{"formula": "Hf2MoPd", "sg": "P4/mmm", "xc": "DFT (PBEsol)", "ΔH_f [eV atom⁻¹]": -0.45}
{"formula": "cubic BeCu3S4", "sg": "P-43m, cubic", "xc": "MACE-MPA-0 (machine-learned potential)", "ΔH_f [eV atom⁻¹]": -0.37}
{"formula": "cubic ordered Mg1.75Cd0.25Si", "sg": "P-43m, cubic", "xc": "DFT (PBEsol)", "ΔH_f [eV atom⁻¹]": -0.12}
{"formula": "cubic Hf3Si", "sg": "Pm-3m, cubic", "xc": "PET-OMAD-S (machine-learned potential)", "ΔH_f [eV atom⁻¹]": -0.36}
{"formula": "monoclinic ordered Al1.5In0.5O3", "sg": "Cm, monoclinic", "xc": "DFT (PBEsol)", "ΔH_f [eV atom⁻¹]": -2.69}
{"formula": "Tl2HgSiTe4", "sg": "I-42m", "xc": "DFT (r2SCAN)", "remark": "doubtful: it includes the strain energy of another functional's geometry", "ΔH_f [eV atom⁻¹]": -0.25}
{"formula": "CaYIr2Ga", "sg": "Imm2", "xc": "DFT (r2SCAN)", "ΔH_f [eV atom⁻¹]": -0.79}
{"formula": "tetragonal GdPt2Ge2", "sg": "P4/nmm, tetragonal", "xc": "DFT (PBEsol)", "ΔH_f [eV atom⁻¹]": -0.93}